{"formula": "SiH2OC(CH3)(CHC(CH3)(O)) adsorbate on Co(0001)", "xc": "rev-vdW-DF2", "shortest C-Co distance (adsorbate C, surface Co) [angstrom]": 2.02, "shortest O-Co distance (adsorbate O, surface Co) [angstrom]": 1.98, "shortest Si-Co distance (adsorbate Si, surface Co) [angstrom]": 2.21, "shortest H-Co distance (adsorbate H, surface Co) [angstrom]": 1.55, "maximum C-C bond length within the adsorbate [angstrom]": 1.51, "longest C–O bond in the adsorbed species [angstrom]": 1.40}
{"formula": "HCO adsorbate on the Al/Co-terminated CoAl(110) facet", "xc": "rev-vdW-DF2", "shortest C-Co distance (adsorbate C, surface Co) [angstrom]": 1.87, "shortest C-Al distance (adsorbate C, surface Al) [angstrom]": 2.48, "shortest O-Al distance (adsorbate O, surface Al) [angstrom]": 1.90, "shortest O-Co distance (adsorbate O, surface Co) [angstrom]": 2.04, "d(C–H) in the adsorbate [angstrom]": 1.11, "d(C–O) in the adsorbate [angstrom]": 1.37}
{"formula": "SiI2CH2CHCH2 adsorbate on the Co/Si-terminated CoSi(100) facet", "xc": "rev-vdW-DF2", "remark": "a pose with a barely broken bond is lower; some starts fell apart, so it may be short-lived", "shortest C-Co distance (adsorbate C, surface Co) [angstrom]": 2.02, "shortest Si-Co distance (adsorbate Si, surface Co) [angstrom]": 2.20, "shortest I-Co distance (adsorbate I, surface Co) [angstrom]": 2.65, "maximum C-C bond length within the adsorbate [angstrom]": 1.52, "d(C–Si) in the adsorbate [angstrom]": 1.93, "longest Si–I bond in the adsorbed species [angstrom]": 2.78}